{"compound": "amorphous InGaZnO4 (cooled at 270 K/ps)", "system": "O vacancy (charge +1; the missing O was bonded to 2 Ga and 1 Zn; nearest metals Ga at 1.8 Å, Ga at 2.0 Å, Zn at 2.5 Å, Zn at 3.1 Å and In at 3.3 Å)", "method": "HSE06 on r2SCAN geometries", "remark": "not checked against measurements; a learned potential made the glass; this form is never the stable one in HSE06", "standard deviation of the whole ESR pattern from In, Ga and H hyperfine splittings [mT]": 49.1, "standard deviation of the whole ESR pattern from In, Ga and H hyperfine splittings (without the nucleus that adds most) [mT]": 34.0, "participation ratio of the spin (as a share of a cell of about 170 atoms)": 0.051}
{"compound": "Ru(C6H6)(chd) adsorbed on Ru(0001) precovered with 7.5 NH per nm²", "system": "1.59 nm² cell, chd: 1,3-cyclohexadiene", "method": "r2SCAN+rVV10//rev-vdW-DF2", "remark": "the same calculation in rev-vdW-DF2 missed its lab check on clean surfaces; it binds differently on the clean surface", "change in adsorption energy from the clean surface (positive if weaker) [eV]": 1.05}
{"compound": "gas-phase reaction ZnCl2(NMe3) → ZnCl2 + NMe3", "method": "PBE0-D3(BJ)", "Zn-N distance to the leaving ligand in the reactant [Å]": 2.111, "total Wiberg-Mayer bond order to the leaving ligand": 0.18, "relaxed force constant of the bond that breaks [N/m]": 87, "Bader charge on the leaving ligand in the reactant [e]": 0.14, "electronic dissociation energy to unrelaxed fragments [kJ/mol]": 144}
{"compound": "gaseous SnMe3(OPh)", "system": "name: trimethyl(phenoxo)tin", "method": "ωB97M-V without VV10//ωB97X-D3(BJ)", "remark": "not checked against measurements", "mean static electronic polarizability [Å³]": 22.5}
{"compound": "substitutional Cr on the Zr site in freestanding 1T-ZrSe₂ monolayer", "method": "HSE06", "remark": "a shallow level, mostly set by the cell's size; depends on the cell's size; such values missed their lab check", "transition level above valence band (0/-1) [eV]": 0.19, "transition level below conduction band (0/-1) [eV]": 1.01, "transition level relative to the vacuum level (0/-1) [eV]": -5.99}
{"compound": "amorphous In-Ga-Zn oxide (In:Ga:Zn = 3:2:1)", "system": "O atom (bonded to 4 In; 3.69 Å from the defect) at an O vacancy (charge 0; the missing O was bonded to 2 In and 2 Ga; nearest metals In at 2.1 Å, In at 2.1 Å, Ga at 2.1 Å, Ga at 2.4 Å and In at 3.5 Å)", "method": "r2SCAN", "remark": "not checked against measurements; a learned potential made the glass; with the core hole its sign may differ", "initial-state O 1s binding-energy shift (relative to its element's mean in the defect-free film) [eV]": -0.37, "initial-state O 1s binding-energy shift (relative to the same atom without the defect) [eV]": -0.05}
{"compound": "otherwise H-covered Ge(001)-2×1, with its top layer of Si", "system": "band of the wag of SiH2 bonded to two Ge (mixed with the bend of SiH bonded to Cl and two Ge; one mode per cell) at the reacting site before the step Cl* + H* → HCl(g) (with both atoms from the first of two neighbouring top atoms that aren't dimerised (SiH-Cl and SiH-H); each site atom also has an outer H), 2.6 nm² cell", "method": "rev-vdW-DF2", "remark": "not checked against measurements", "infrared intensity (per cell, field normal to the surface) [km/mol]": 0.0}
{"compound": "non-crystalline HfO₂ with 6.7 surface OH groups per square nanometer", "system": "reaction O-H* + HfCp(NMe2)3 → O-Hf(C5H5)(NMe2)2* + HNMe2 (HfCp(NMe2)3 = (cyclopentadienyl)tris(dimethylamido)hafnium) at a full inhibitor layer of butyl(dimethylamino)dimethylsilane (bound by SiMe2(nBu)(NMe2) + H* → SiC6H15* + C2H7N; 2.5 per nm²), 1.19 nm² cell", "method": "r2SCAN+rVV10", "remark": "not checked against measurements; from a constrained structure, not a true saddle; one patch of a glass that a learned potential made", "transition-state energy (relative to the separated reactants) [eV]": 5.61, "activation barrier (from the adsorbed state) [eV]": 6.36, "shift of the transition-state energy by the inhibitor (inhibited less uninhibited surface, each at its best site) [eV]": 7.34}
{"compound": "isolated neutral F–Al atom pair", "system": "lowest electronic state found, relative to the separate atoms", "method": "scalar-relativistic CCSD(T)", "remark": "not checked against measurements", "interaction energy (0.8 Å apart) [eV]": 76.37, "interaction energy (0.9 Å apart) [eV]": 41.39, "interaction energy (1 Å apart) [eV]": 20.18, "interaction energy (1.1 Å apart) [eV]": 7.768, "interaction energy (1.2 Å apart) [eV]": 0.637, "interaction energy (1.3 Å apart) [eV]": -3.354}
{"compound": "the gas-phase ion-pair formation e⁻ + GaCl(OEt) → GaCl⁻ + OEt⁺ (rearranged) + e⁻", "method": "B2GP-PLYP-D3(BJ)//ωB97X-D3(BJ)", "remark": "not checked against measurements", "thermochemical threshold energy at 0 K [eV]": 7.66}
{"compound": "dissociative electron capture by gaseous CHBrI to give CHI⁻ and atomic bromine", "method": "PBE0-D3(BJ)//ωB97X-D3(BJ)", "remark": "not checked against measurements", "thermochemical threshold energy at 0 K [eV]": 1.49}
{"compound": "AlH₂F* on Al/Ir-terminated IrAl(110)", "method": "detailed balance with unit sticking on r2SCAN+rVV10//rev-vdW-DF2", "remark": "the same calculation in rev-vdW-DF2 missed its lab check on binding energies; a bond is so stretched that an adsorbate may be little more than its pieces", "log10 of the desorption rate constant in s⁻¹ (200 °C)": -26.9, "log10 of the desorption rate constant in s⁻¹ (300 °C)": -19.4, "log10 of the desorption rate constant in s⁻¹ (400 °C)": -14.2}